First-principles data

According to the relaxation of a second structure type (r²SCAN), chalcopyrite AgInSe2 (I-42d) has a DFT energy gap shift ΔE_g (initial phase → α-NaFeO2-type polymorph) of -0.39 eV and a ΔV/V_0 (original phase → α-NaFeO2 type) of -19.7 %.
At the the relaxation of a second structure type (r²SCAN) level, tetragonal Zn2PI (I-42d) shows a DFT energy gap shift ΔE_g (initial phase → α-NaFeO2-type polymorph) of -2.39 eV and a ΔV/V_0 (original phase → α-NaFeO2 type) of -17.7 %.
According to the relaxation of a second structure type (r²SCAN+rVV10), tetragonal CuHgTe2 (I-42d) has a DFT energy gap shift ΔE_g (initial phase → α-NaFeO2-type polymorph) of 0.00 eV and a ΔV/V_0 (original phase → α-NaFeO2 type) of -18.1 %.
According to the relaxation of a second structure type (r²SCAN+rVV10), tetragonal KGaTe2 (I-42d) has a DFT energy gap shift ΔE_g (initial phase → α-NaFeO2-type polymorph) of -1.76 eV and a ΔV/V_0 (original phase → α-NaFeO2 type) of -13.1 %.
At the the relaxation of a second structure type (r²SCAN+rVV10) level, tetragonal In2BiAs (I-42d) shows a DFT energy gap shift ΔE_g (initial phase → α-NaFeO2-type polymorph) of 0.00 eV and a ΔV/V_0 (original phase → α-NaFeO2 type) of -19.3 %.